Computed values

transition-state theory on optB88-vdW//r2SCAN+rVV10 run on amorphous HfO2 surface with an OH density of 6.7 nm⁻², HfCl4 adsorbed on a full inhibitor layer of 1,2,4-triazole (bound by triazole + OH* → C2H2N3* + H2O; 4.2 per nm²), simulation cell cross-section 1.19 nm² (remark: not checked against measurements; one patch of a glass that a learned potential made; with estimated vibrations) finished: Arrhenius activation energy for molecular desorption (250 °C) = 1.43 eV, log10 of the first-order rate constant for molecular desorption in s⁻¹ at 150 °C = 1.2, log10 of the first-order rate constant for molecular desorption in s⁻¹ at 250 °C = 4.4, log10 of the first-order rate constant for molecular desorption in s⁻¹ at 350 °C = 6.6
transition-state theory on HSE06-D3(BJ)//r2SCAN+rVV10 run on amorphous SiO2 surface with an OH density of 4.1 nm⁻², HfCl4 adsorbed on a full inhibitor layer of (dimethylamino)dimethyl(octyl)silane (bound by SiMe2(nOct)(NMe2) + H* → SiC10H23* + C2H7N; 2.8 per nm²), less one molecule per cell,, simulation cell cross-section 1.45 nm² (remark: not checked against measurements; one patch of a glass that a learned potential made; the reference layer relaxed to a lower form; the slab has a lower form; with estimated vibrations) finished: Arrhenius activation energy for molecular desorption (250 °C) = 1.07 eV, log10 of the first-order rate constant for molecular desorption in s⁻¹ at 150 °C = 4.7, log10 of the first-order rate constant for molecular desorption in s⁻¹ at 250 °C = 7.2, log10 of the first-order rate constant for molecular desorption in s⁻¹ at 350 °C = 8.8